Calculated properties

A neutral C vacancy (site 2 of 5) in NbW3MoC5 (P3m1) (40-atom cell, from the pure elements) was studied in SG4 (remark: doubtful: it includes the strain energy of another functional's geometry), where its E$_{form}$ equals 2.54 eV.